Simulation summary

BaRu₂SiP [I4mm, no. 107] | AM05 | average DOS within approximately ±0.2 eV of the Fermi level: 0.404 states/eV per atom